Q: What does v2-sregTM give for CdO₇Si₂Ti [C2]?
A: The mh* (harmonic average over directions) is 2.563 m₀ and the median optical transition energy is 8.232 eV.

Q: What does BLYP+D3 give for Mg₂SnZnO₄ (magnesium tin zinc oxide) [P2/m] (under 16 GPa pressure)?
A: The mh* (harmonic average over directions) is 0.968 m₀.

Q: What does DFT (PBEsol) give for BaO₃Sb [C2/m] (ε_[001] = +1.5%, uniaxial) (remark: doubtful)?
A: The mh* (harmonic average over directions) is 0.635 m₀.

Q: What does optB88-vdW give for GaBPAs [R3m]?
A: The mh* (harmonic average over directions) is 0.206 m₀, the Hill shear modulus is 67.75 GPa, the Young's modulus E in the Hill approximation is 162.5 GPa, the C11 is 182.8 GPa and the C12 is 42.71 GPa.